Within one-shot HSE06 on r2SCAN+rVV10 orbitals and geometries, a freestanding (100)-oriented Hf0.5Zr0.5O2 thin film 6 cation layers thick, cut from the ferroelectric orthorhombic Pca2_1 phase (polar axis c, Hf and Zr in alternate planes, 1×2 cell, bare, doped with 1 Ca for Hf and 1 O vacancy per 51 Å² cell, dopants in the middle layers) (remark: not checked against measurements; the doped film is only metastable; includes a rearrangement of a face) is found to have an E_sol per Ca (rocksalt CaO → monoclinic HfO2) of 1.078 eV per Ca.
Within r2SCAN on r2SCAN+rVV10 geometries, a free-standing (001) film of 6 cation layers cut from polar orthorhombic (Pca21) ZrO2 (polar axis c, 1×2 cell, with 2 × (OH⁻ added on the positive face and H⁺ added on the negative face), doped with 1 Ca for Zr and 1 O vacancy per 53 Å² cell, dopants in the outermost cation layer at the polarization's positive face) (remark: not checked against measurements; the doped film is only metastable) is found to have an E_sol per Ca (rocksalt CaO → monoclinic ZrO2) of -0.522 eV per Ca.
a freestanding (100)-oriented HfO2 thin film 6 cation layers thick, cut from the ferroelectric orthorhombic Pca2_1 phase (polar axis c, 1×2 cell, bare, doped with 1 Ca for Hf and 1 O vacancy per 51 Å² cell, dopants in the outermost cation layer) was studied in LDA on r2SCAN+rVV10 geometries (remark: not checked against measurements; the doped film is only metastable), where its E_sol per Ca (rocksalt CaO → monoclinic HfO2) equals -0.374 eV per Ca and its Δ(E_vac,near − E_vac,far) on doping (faces near to and far from the dopants) equals -0.86 eV.